Calculated properties

Q: What does r²SCAN give for a Ga atom (bonded to 4 O; 3.38 Å from the defect) at an O vacancy holding two H (charge +2; as one H on metal and a hydroxyl; the missing O was bonded to 2 In and 1 Zn; nearest metals In at 2.0 Å, In at 2.3 Å, Zn at 2.7 Å, Ga at 3.4 Å and Ga at 3.6 Å) in InGaZnO₄ (amorphous) (remark: such values missed their lab check; a learned potential made the glass; the structure isn't a minimum in HSE06; the sign means little, as η is near 1)?
A: The ⁷¹Ga quadrupole coupling C_Q (eQV_zz/h) is 13.6 MHz and the electric field gradient asymmetry parameter is 0.97.

Q: What does RPBE + transition-state theory with a kT/h prefactor give for Si dangling bond back-bonded to two Si and one O near the SiO₂/Si(001) interface (1.2 Å into the Si from interface 1, total charge 0, reaction: Si• + NH3 → Si-NH2 + H) (remark: one path at one site in one model; the released atom ends up bonded, not free; an end point may not be fully relaxed; more than one step, with one saddle converged; not checked against measurements)?
A: The log10(k_forward [s⁻¹]), ZPE included, at 125 °C is 8.3 and the log10(k_forward [s⁻¹]), ZPE included, at 400 °C is 10.4.

Task: estimate the CCSD(T)//ωB97X-D3(BJ) result for the gas-phase dissociative electron attachment e⁻ + InMe(SMe) → InMe + SMe⁻ (remark: not checked against measurements).
Answer: reaction threshold energy from thermochemistry at 0 K -0.29 eV

Task: estimate the detailed balance with unit sticking on rev-vdW-DF2 result for C₆H₆ adsorbed on the Mo(321) surface (remark: this method missed its lab check on binding energies).
Answer: log₁₀ of the desorption rate coefficient in s⁻¹ at 200 °C -9.8, log₁₀ of the desorption rate coefficient in s⁻¹ at 300 °C -5.1 and log₁₀ of the desorption rate coefficient in s⁻¹ at 400 °C -1.9